Computed values

## Sr₅Zr₃F₂₂ (P2₁2₁2), (010) facet, terminated by F (out of 4 F), with SrZrF, 3 F (out of 4 F), 5 F, F, Sr₃Zr, F, 5 F, 4 F, SrZrF, SrZrF, 4 F and 5 F beneath
r2SCAN meta-GGA results
filled surface states above valence top: 0.22 eV
tensile surface stress averaged over directions: 0.3 N/m

## Mg2RuH6 (Fm-3m), (331) surface, ending in 2 H (out of MgH3) over MgH (out of MgH3) and Ru
r2SCAN meta-GGA results
filled surface states above valence top: 0.54 eV
tensile surface stress averaged over directions: 0.2 N/m